With DFT (LDA), we obtain for a (100) slab of InCu3Se4 (I-42m) (14.0 Å thick layer) a DOS within ~0.2 eV of E_F of 0.637 states/eV per atom. With hybrid DFT (HSE06), we obtain for a (10-10) slab of PdSc6Si2 (P-62m) (18.9 Å thick layer) a DOS within ~0.2 eV of E_F of 0.875 states/eV per atom. Calculations on the (311) surface of Cr (Im-3m) (8.9 Å film) with DFT (LDA) yield a DOS within ~0.2 eV of E_F of 0.882 states/eV per atom. With r2SCAN+SOC, we obtain for Cu4RuY5 (P4/mmm) a DOS within ~0.2 eV of E_F of 0.603 states/eV per atom. Calculations on Mo4V3 (I4/mmm) with r2SCAN+SOC yield a DOS within ~0.2 eV of E_F of 0.566 states/eV per atom. Calculations on a film, in (0001) orientation, of Cu4Co (~10 Å slab cut parallel to {111} of the cubic parent structure, with Ru occupying the outermost Cu sites) with rVV10+SOC yield a DOS within ~0.2 eV of E_F of 1.173 states/eV per atom, a maximum spin magnetic moment on a single atom of 1.615 μ_B and a largest absolute orbital contribution to an atom's magnetic moment of 0.065 μ_B. With DFT (PBEsol), we obtain for the (101) surface of Fe2Ir3Zn (P4/mmm) (5.2 Å film) a DOS within ~0.2 eV of E_F of 1.142 states/eV per atom, a spin polarization ratio near the Fermi energy of 1.94 % and a maximum spin magnetic moment on a single atom of 2.739 μ_B. With BEEF-vdW, we obtain for a film, in (110) orientation, of SnVTi2 (roughly 12 angstroms thick, using the ordered phase's crystallographic axes, outermost tin atoms replaced by lead) (remark: doubtful: the cells may be in different spin or electronic states, so their differences needn't come from the stated change) a DOS within ~0.2 eV of E_F of 1.112 states/eV per atom.